Formula	Symmetry	System	Theory	Remark	Result
amorphous In-Zn-O with In:Zn = 5:1	-	In atom (bonded to 5 O; 2.93 Å from the defect) at an O vacancy holding one H (charge +1; as H on metal; the missing O was bonded to 4 In; nearest metals In at 2.0 Å, In at 2.4 Å, In at 2.4 Å, In at 2.9 Å and In at 3.4 Å)	LAK on r2SCAN geometries	such values missed their lab check, which had only other elements; a learned potential made the glass	¹¹⁵In NQCC (C_Q) -326 MHz
pristine β-Si3N4(0001)	-	band of the C-H stretch of CH3 bonded to N (the lower in wavenumber of 2 such; one mode per cell) at the reacting site after the step SiMe3(NMe2) → SiMe3* + NMe2*, in-plane cell area of 1.5 nm²	PBEsol	such values missed their lab check in r2SCAN+rVV10; the product may have lower forms	harm. freq. 2865 1/cm
dried amorphous SiO2 substrate with exposed, strained silicon sites and 1.4 × 10¹⁴ free OH groups per cm²	-	C atom (bonded to 2 C and Si) of intact adsorbed SiPh(OMe)3, adsorbate coverage of 0.69 per nm²	PBEsol ΔSCF on r2SCAN+rVV10 geometries	its lab check passed, but had no case like this; one small patch, and a learned potential made the glass; the surface is metastable, as it has a lower form; at best metastable, as a reacted form is lower	C 1s binding energy (referenced to the vacuum level of the adsorbate-free surface, calibrated to one measured line) 290.60 eV
c-silicon	-	interstitial Si, total magnetic moment 0 μB for q = 0 and 1 μB for q = -1	r2SCAN	one charge would lose its carrier to a band; such barriers missed their lab check, and real ones can be far lower	classical barrier for electron capture at charge state 0 (configuration-coordinate diagram) 0.02 eV; E_b (Marcus), electron capture, q = 0 0.02 eV
amorphous Ga-Zn oxide (Ga:Zn = 1:5)	-	Zn atom (neighbours O at 1.86, 1.95, 1.96 and 2.10 Å; nearest metal Zn at 2.62 Å; 2.49 Å from the defect) at interstitial H (charge +1; as a hydroxyl; nearest metals Zn at 2.4 Å, Zn at 2.5 Å, Zn at 2.6 Å, Zn at 2.8 Å and Zn at 2.8 Å)	LAK ΔSCF on r2SCAN geometries	not checked against measurements; a learned potential made the glass; without the cell's charged background, about 0.2 eV higher per unit of positive charge	Zn 2p XPS binding energy shift vs. the mean over Zn atoms in the defect-free film -0.38 eV
Nb at the fcc Ir Σ5 (310)[001] symmetric tilt GB	-	one solute per 0.94 nm² of GB, occupying the Ir site that is most compressed	r2SCAN	this method missed its lab check	energy change on moving the solute from a substitutional site in bulk Ir to the segregation site -0.34 eV
tetragonal (P42/nmc) ZrO2 with Na on 6.25% of the cation sites and compensating vacancies on 4.69% of the O sites	-	stress-free, one quasi-random Zr30Na2O61 cell	LDA	the same calculation in r2SCAN+rVV10 missed its lab check	ΔE relative to the polar Pca2_1 phase -72.6 meV per formula unit
molybdenum monocarbide (MoC)	P-6m2, #187	vacancy-mediated Ir diffusion, substitutional on the Mo site, paired with V_Mo	optB86b-vdW on r2SCAN geometries	not checked against measurements	solute–vacancy binding energy (positive = attractive) 0.52 eV
wurtzite GaN	P63mc	Zn on Ga's site next to Zn on Ga's site, charge 0, spin 1, about Cs symmetry, nucleus: N with 3 Ga at 1.92 to 1.94 Å and 1 Zn at 2.02 Å, 3.21 Å from the atom with the most spin, mean of 2 alike	DD-PBE0 on HSE06 geometries	probably depends on the cell's size	¹⁴N isotropic hyperfine coupling constant 4.30 MHz; ¹⁴N anisotropic hyperfine constant b (A∥ = a + 2b) 2.96 MHz; Voronoi spin population of the atom 0.144 electrons
bare NiSi(010), in the setting Pnma, whose b is the shortest axis	-	Si atom (bonded to 4 O) of intact adsorbed Si(OEt)4, coverage 0.44 per nm²	RPBE ΔSCF on r2SCAN+rVV10 geometries	its lab check passed, but had no case like this; the thin slab distorts; the surface is metastable, as it has a lower form	Si 2p3/2 binding energy (referenced to the Fermi level, calibrated to one measured line) 103.71 eV; Si 2p3/2 binding energy shift relative to the substrate peak 4.04 eV
(0001) surface of rhenium carrying 3.8 Cl per nm² on the terrace	-	etch step *ReCl2 + *Cl → ReCl3(g) (the Re is an adatom, and takes Cl from the terrace), surface area of 1.05 nm² per cell	r2SCAN+rVV10	the saddle covers only part of the step; the saddle may be that of another motion	Bader charge on the reacting Cl atom in the transition state -0.52 e
bond-breaking step HCHO* → HCO* + H* on iodine-precovered molybdenum (110), 6.2 I nm⁻²	-	in-plane cell area 1.12 nm²	r2SCAN+rVV10//rev-vdW-DF2	the same calculation in rev-vdW-DF2 missed its lab check on clean surfaces' barriers; any barrier to entering the layer is left out	TS energy vs. gas-phase reactant -1.24 eV